DFT results

We ran HISS on Al4Mo (Cm) and found that its N(E) within ~0.4 eV of E_F is 0.249 states/eV per atom. When a (0001)-oriented tricopper silicide surface (P6_3/mmc) (8.1 Å film) is calculated with LDA (remark: doubtful: it includes the strain energy of another functional's geometry), the surface energy is 1.5 J/m2. We ran PBEsol on a (100)-oriented NiPt2Y3 surface (P2_1/m) (10.9 Å film) and found that its surface energy is 1.2 J/m2. We ran PBEsol on AgY4 (I4/mmm) and found that its formation enthalpy is -0.1 eV atom⁻¹.